## reaction MoCp(CO)2(NO)* → Mo(cyclo[CCHCHCHCH])(CO)2(NO)* + H* on Mo(110) precovered with 4.6 NH per nm², 1.75 nm² cell
harmonic transition-state theory on optB88-vdW//rev-vdW-DF2 results
remark: the same calculation in rev-vdW-DF2 missed its lab check on clean surfaces' barriers; the barrier may be far too high, as the path may not begin at the reactant's lowest pose; may be too fast, as any rise to the separated fragments isn't counted
log10 of the probability of reaction per impinging gas molecule at 300 °C, provided the layer does not block it: 0.0

## cubic Y2O3 (space group Ia-3), Ge on Y's site next to interstitial H, charge +1, spin 1/2, on the Y site with 6 O at a mean 2.28 Å, about C1 symmetry, nucleus: O with 1 H at 0.98 Å and 3 Y at 2.25 to 2.38 Å, 3.07 Å from the atom with the most spin
DD-PBE0 on HSE06 geometries results
remark: this charge is never the stable one
isotropic ¹⁷O HFCC: -34.6 MHz
¹⁷O dipolar hyperfine coupling T (A∥ = a_iso + 2T): -11.0 MHz
eQV_zz/h at the ¹⁷O nucleus: -7.35 MHz
net spin within the atom's Voronoi cell: 0.059 electrons

## bare (001) surface of C54-TiSi₂, surface Si atom (bonded to 2 Si and 4 Ti, and to Si of the adsorbate; 0.1 Å above the adsorbate-free surface's top heavy atom; one of 2 alike) beside intact adsorbed SiF2, coverage 0.64 per nm²
r2SCAN ΔSCF on r2SCAN+rVV10 geometries results
remark: its lab check passed, but had no case like this; the thin slab distorts; the surface is metastable, as it has a lower form; a bond of the surface opens
Si 2p3/2 binding energy (referenced to the Fermi level, calibrated to one measured line): 99.04 eV
Si 2p3/2 BE shift from the substrate signal: 0.07 eV
initial-state contribution to the Si 2p3/2 core-level shift relative to the substrate peak: 0.09 eV
final-state (screening) contribution to the Si 2p3/2 binding energy shift from the substrate line: -0.02 eV

## 4H-SiC (space group P6₃mc), Bᵢ, 4H polytype, charge +3
PBEsol (partly with r2SCAN force constants) + T-matrix results
remark: not checked against measurements; the defect's scattering is probably a little low; a charged defect's resonance can depend on the cell's size; from a small supercell, whose images affect the defect strongly
minimum resonant phonon-scattering frequency, sharp or broad, from the phase shifts δ(ω): 11 THz

## amorphous In-Ga-Zn oxide (In:Ga:Zn = 1:1:2), Zn atom (bonded to 4 O at 1.88 to 2.07 Å), defect-free, quenched sample 7
HSE06 on r2SCAN geometries results
remark: such values missed their lab check; a learned potential made the glass
zinc-67 quadrupolar coupling C_Q: 22.0 MHz

## Hf₀.₇₅Zr₀.₂₅O₂ in the antipolar Pbca structure with a cation-site Ge doping level of 6.25%, stress-free, one quasi-random Hf23Zr7Ge2O64 cell
DFT (LDA) results
remark: not checked against measurements
shortest axis of the pseudocubic unit cell: 4.952 angstrom
bpc (apc ≤ bpc ≤ cpc): 4.995 angstrom
maximum pseudocubic lattice parameter: 5.155 angstrom

## wurtzite GaN, Hᵢ–Mn_Ga center, net spin 3 μB at charge +2 and 4 μB at charge +1
hybrid DFT (HSE06) results
remark: the pair isn't bound at some charges; such values missed their lab check
lattice relaxation energy in charge state +2, starting from the relaxed structure of charge state +1: 0.63 eV
Huang–Rhys factor for lattice relaxation after the charge-state change +1 → +2, evaluated in charge state +2: 15
ħΩ (charge +2, +2/+1 configuration coordinate): 37 meV
lattice relaxation energy in charge state +1, starting from the relaxed structure of charge state +2: 0.77 eV
Huang–Rhys factor for lattice relaxation after the charge-state change +2 → +1, evaluated in charge state +1: 18
ħΩ (charge +1, +2/+1 configuration coordinate): 39 meV

## bare Cu2O(111), etch step *Cu + *OH + HCl(g) → *Cu-Cl + H2O(g) (HCl turning OH into H2O; once the site has reacted with 1 HCl), 1.24 nm² cell
r2SCAN+rVV10 results
remark: other bonds change too; the saddle covers only a later part of the step; the surface is metastable, as it has a lower form
Cu-Cl distance at the transition state (a bond that the reaction forms): 3.54 Å
O-H distance at the transition state (a bond that the reaction forms): 1.55 Å
scissile Cl–H bond length in the transition structure: 1.39 angstrom
O-Cu distance at the transition state (a bond that the reaction breaks, shortest of 3): 1.89 Å
O-Cu distance at the transition state (a bond that the reaction breaks, longest of 3): 2.36 Å

## rearranged form of amorphous InGaZnO4 with OH, recoil ejection of Zn from the surface, kick along the outward normal to the Zn atom, which has 4 Zn-O bonds to the surface and lies 1.66 Å below the highest atom, 1.16 nm² cell at 0 K
RPBE on r2SCAN geometries results
remark: not checked against measurements; a learned potential made the glass
energy required to fully detach neutral Zn without re-optimisation of any atomic positions: 6.50 eV

## rutile TiO₂ (space group P4₂/mnm), Rh_Ti, charge +1, spin 1, about Cs symmetry, nucleus: O with 1 Rh at 1.96 Å and 2 Ti at 1.96 to 2.00 Å, 1.96 Å from the atom with the most spin, mean of 4 alike
r2SCAN on HSE06 geometries results
remark: in a test radical the isotropic part was over 25% off the all-electron value
isotropic ¹⁷O HFCC: -6.41 MHz
¹⁷O dipolar hyperfine coupling T (A∥ = a_iso + 2T): -8.13 MHz

## 2H-MoSe₂ (space group P6₃/mmc), Ni_Mo
DD-RSH-CAM results
remark: this method missed its lab check
upper limit of the stable charge-state range: 0.00 e
minimum stable charge q_min: -2 e

## tetragonal TiAlN₂ (space group I4₁/amd), He bound to the Al vacancy, He next to 6 N and 4 Al, one Ti atom moved from its own site to a site of Al
PBEsol on rescaled r2SCAN geometries results
remark: not checked against measurements; the lone vacancy reconstructs, with one Ti atom moved from its own site to a site of Al
binding energy Eb between the vacancy and the He interstitial (zero-point vibrations omitted, positive if binding is favourable): 3.90 eV
vacancy trap binding energy for the helium interstitial (attraction positive, r2SCAN ZPVE included): 3.96 eV

## diffusion of the pair of substitutional As and a vacancy on Si sites along the Σ9 (221)[1-10] symmetric tilt grain boundary in diamond-cubic Si, charge 0
hybrid DFT (HSE06) results
remark: not checked against measurements
energy of segregation of the defect from the Si bulk (negative when exothermic): -0.49 eV

## hydroxylated alpha-phase Al₂O₃ (0001) with 15.3 × 10¹⁴ bridging OH groups per cm², C atom (in a molecule with no bond to the surface; bonded to H, O and C) of intact adsorbed benzaldehyde, coverage 0.73 per nm²
PBEsol ΔSCF on r2SCAN+rVV10 geometries results
remark: its lab check passed, but had no case like this; less sure, as electrons probably drifted into a level that the hole pulls down
BE(C 1s) relative to E_vac of the surface prior to adsorption (single-line experimental calibration): 291.58 eV

## β-Ga2O3 (space group C2/m), Li on Ga's site next to Sn on Ga's site, charge +1, spin 1, on the Ga site with 4 O at a mean 1.84 Å and the Ga site with 6 O at a mean 2.00 Å, about Cs symmetry
r2SCAN on HSE06 geometries results
net unpaired spin on all gallium atoms combined: -0.04 electrons
net unpaired spin on all lithium atoms combined: -0.01 electrons
net unpaired spin on all oxygen atoms combined: 2.05 electrons
net unpaired spin on all tin atoms combined: 0.00 electrons

## zircon-type ZrSiO₄, V_O–N_O center, charge +2, spin 1/2, about Cs symmetry, nucleus: Si with 3 O at 1.63 Å and 1 N at 1.77 Å, 1.77 Å from the atom with the most spin
r2SCAN on HSE06 geometries results
remark: the isotropic part lacks core polarization
²⁹Si a_iso: 33.0 MHz
axial spin-dipolar term b of the ²⁹Si A-tensor (A∥ = a_iso + 2b): 0.90 MHz

## a-In–Ga–Zn–O with cation ratio In:Ga:Zn = 1:3:2, Zn atom (with a share of the trapped electrons; neighbours O at 1.94 and 1.98 Å; nearest metal Ga at 2.43 Å; 1.22 Å from the defect) at an O vacancy with one H 3.9 Å away (charge -1; as H on metal; the missing O was bonded to 2 Ga and 1 Zn; the metals nearest to the vacant site are Zn at 1.2 Å, Ga at 1.8 Å, Ga at 2.2 Å, Zn at 3.1 Å and Zn at 3.6 Å)
HSE06 on r2SCAN geometries results
remark: such values missed their lab check; a learned potential made the glass; metals trap two of the electrons, and in HSE06 such forms are almost never as stable as charge +1; includes a lasting rearrangement of the glass
zinc-67 quadrupolar coupling C_Q: 45.9 MHz
ηQ: 0.27

## α-cristobalite SiO2(101) with 4.9 single silanols per nm², band of the O-H stretch of hydrogen-bonded OH bonded to Si (one mode per cell) at the reacting site after the step O-HfCl3* + H2S → O-HfCl2(SH)* + HCl (earlier: HfCl4 binds at O-H and loses Cl as HCl), 1.6 nm² cell
r2SCAN+rVV10 results
remark: the product may have lower forms
mean length of the bonds involved in the stretch: 0.980 angstrom
Cartesian IFC between the bonded atoms in the bond direction: 40.0 eV/Å²
H···S H-bond distance: 2.23 angstrom

## gaseous MnCp(C2Me2)(CO)⁺, doublet, cation of: (2-butyne)(carbonyl)(cyclopentadienyl)manganese
ωB97M-V//ωB97X-D3(BJ) results
remark: a ground state's spin is unsure
sextet–doublet electronic energy difference, E(sextet) − E(doublet): -0.19 eV
E_elec(S = 3/2) − E_elec(S = 1/2): -0.11 eV

## Zn4SeS3 (space group P-43m), interstitial Ar, an ordered alloy
DD-RSH-CAM results
remark: the carriers may be the host's own; a lower state may be missing; this method missed its lab check
(2+/0) thermodynamic transition level above the valence band edge: 1.36 eV
(2+/0) thermodynamic transition level below the conduction band edge: 2.35 eV

## a-In–Ga–Zn–O with cation ratio In:Ga:Zn = 3:2:1, O atom (of a hydroxyl; neighbours Zn at 2.04 Å (which has 5 O), Zn at 2.15 Å (3 O), In at 2.51 Å (6 O); H at 0.993 Å; 0.99 Å from the defect) at interstitial H (charge -1; as a hydroxyl; nearest metals Zn at 2.2 Å, Zn at 2.4 Å, Zn at 2.5 Å, In at 3.0 Å and In at 3.1 Å)
DFT (r2SCAN) results
remark: such values missed their lab check; a learned potential made the glass; the structure isn't a minimum in HSE06; it may ionize in a larger cell; metals trap two of the electrons, and in HSE06 such forms are almost never as stable as charge +1
¹⁷O quadrupole coupling constant (C_Q): -4.43 MHz
ηQ: 0.54

## orthorhombic IrSi (space group Pnma), He bound to the Si vacancy, He next to 6 Ir and 2 Si
DFT (r2SCAN) results
closest He-Ir contact: 2.20 angstrom
closest He-Si contact: 2.85 angstrom
distance from He to the nearest ideal Si lattice site (vacant): 0.42 angstrom

## TiN(111) capped by a complete NH layer occupying the next N layer's sites, reaction N-TiF3* + NH3 → N-TiF2(NH2)* + HF (co-reactant's ligand exchange; following N-H* + TiF4 → N-TiF3* + HF; the grafted Ti is bonded to one N of the surface), 0.93 nm² cell
r2SCAN+rVV10 results
d(H–F) at the TS (bond formed): 1.30 angstrom
d(Ti–N) at the TS (bond formed): 2.08 angstrom
d(N–H) at the TS (bond cleaved): 1.15 angstrom
d(Ti–F) at the TS (bond cleaved): 3.01 angstrom
lower-bound estimate of the transition structure's imaginary frequency: 161 cm^-1

## bixbyite In₂O₃ (space group Ia3̄), C_O, charge +3, spin 1/2, about C1 symmetry
hybrid DFT (HSE06) results
remark: this charge is never the stable one
net unpaired spin on all carbon atoms combined: 0.07 electrons
net unpaired spin on all indium atoms combined: 0.51 electrons
net unpaired spin on all oxygen atoms combined: 0.42 electrons

## SnF₄(001), ligand transfer F* + Hhfac → hfac* + HF, which hands hfac to a top Sn atom (originally bonded to 6 F), 1.65 nm² cell
RPBE//r2SCAN+rVV10 results
remark: r2SCAN+rVV10 missed its lab check on barriers; a higher saddle may lie on the way; a more strongly bound state lies off this path
effective barrier including desorption, defined as the largest rise from any state to a later state: 1.18 eV

## formation of neutral Cl and a weakly bound [ScCl₂(thf)]⁻ fragment cluster by DEA to ScCl₃(thf) in the gas phase, thf: tetrahydrofuran
r2SCAN-D4//ωB97X-D3(BJ) results
remark: not checked against measurements
thermodynamic threshold (T = 0 K): 5.22 eV

## bare (1̄11) surface of monoclinic ZrO₂, Zn atom (bonded to 3 O of the surface) of the adsorbed product of the step ZnEt* → Zn* + Et* (earlier: ZnEt2 dissociates at its bond to Et), coverage 0.75 per nm²
HSE06 ΔSCF on r2SCAN+rVV10 geometries results
remark: not checked against measurements; the product may have lower forms; less sure, as electrons probably drifted into a level that the hole pulls down
core-level Zn 2p3/2 binding-energy shift relative to Zn bonded to 2 C in gaseous ZnEt2: -0.37 eV

## Mn at the coincidence interface of Cu(111) with two sheets of 2H-MoS2, one solute atom per 1.04 nm², matched at 19:12 surface cells, rotated by 6.6°, MoS2 strained by -0.2% and -0.2%
rev-vdW-DF2 results
remark: the same calculation in r2SCAN missed its lab check; an idealized interface, with no sites tried inside the MoS2; includes a transfer of charge that parted faces wouldn't have
Rice-Wang ΔW_sep per solute, solute retained on the cleaved MoS₂ surface (< 0 embrittling): 2.54 eV

## an adlayer of CH2CHCH2 on Ir(100), 1.19 nm² cell
r2SCAN+rVV10//rev-vdW-DF2 results
average formation energy per adsorbate at a coverage of 0.8 nm⁻², relative to gas-phase CH₄ and H₂: 1.33 eV
average formation energy per adsorbate at a coverage of 1.7 nm⁻², relative to gas-phase CH₄ and H₂: 1.34 eV
average formation energy per adsorbate at a coverage of 2.5 nm⁻², relative to gas-phase CH₄ and H₂: 1.35 eV
average formation energy per adsorbate at a coverage of 3.4 nm⁻², relative to gas-phase CH₄ and H₂: 1.36 eV
average formation energy per adsorbate at a coverage of 4.2 nm⁻², relative to gas-phase CH₄ and H₂: 1.58 eV
average formation energy per adsorbate at a coverage of 5.0 nm⁻², relative to gas-phase CH₄ and H₂: 1.94 eV

## interstitial H in amorphous In-Si-Zn oxide (In:Si:Zn = 3:1:2), 145-atom sample no. 6
r2SCAN + transition-state theory results
remark: a learned potential made the glass; the activation energy is too high, to judge by measurements on In-Ga-Zn oxides
activation energy of diffusion for the defect in the +1 charge state, 100–400 °C: 0.96 eV
common logarithm of the pre-exponential diffusion constant D₀ in cm² s⁻¹, charge state +1, 100 to 400 °C: -2.3

## 0°-aligned MgBr₂-on-GaSe heterobilayer in the AbbA CaB registry, sites lettered from the bottom, anions in capitals, strained to a common lattice
optB86b-vdW results
remark: not checked against measurements; sensitive to the choice of valence shells
ΔE relative to the AbbA BcA configuration: 0.44 meV per unit cell
d_int (distance between the layers' facing atomic planes): 3.268 angstrom

## monoclinic HfO2 (space group P21/c), Sc on Hf's site next to interstitial Cu, charge -1, spin 1/2, about C1 symmetry, nucleus: O with 1 Cu at 1.94 Å, 2 Hf at 2.09 to 2.13 Å and 1 Sc at 2.14 Å, 1.94 Å from the atom with the most spin
r2SCAN on HSE06 geometries results
remark: this charge is never the stable one; in a test radical the isotropic part was over 25% off the all-electron value
isotropic ¹⁷O HFCC: -29.2 MHz
¹⁷O dipolar hyperfine coupling T (A∥ = a_iso + 2T): -11.5 MHz